Simulation summary

Crystal  Symmetry  Case  Functional  Remark  Line resistivity at 295 K (5 nm CD, aspect ratio 1) [μΩ·cm]  Line resistivity at 295 K (10 nm CD, aspect ratio 1) [μΩ·cm]  Line resistivity at 295 K (20 nm CD, aspect ratio 1) [μΩ·cm]
CaAg2Ge2  I4/mmm  (100) top surface, current along [010], single crystal with fully diffuse surfaces  r²SCAN + a Boltzmann size-effect model  not checked against measurements; its bulk resistivity comes from a calculation that missed its lab check  50.5  31.9  22.5